DFT results

monoclinic hafnium(IV) oxide, N_i-N_i; HSE06 (remark: N_i–N_i(-6) can rearrange into a lower defect; N_i–N_i(-6) is lower with its parts further apart; the host may rearrange around N_i–N_i(-6); N_i–N_i(-6) may not be converged; N_i(-3) can rearrange into a lower defect; the host may rearrange around N_i(-3); N_i can rearrange into a lower defect); E_bind for (N_i-N_i)^6- from N_i^3- + N_i^3- (positive means attraction): -1.37 eV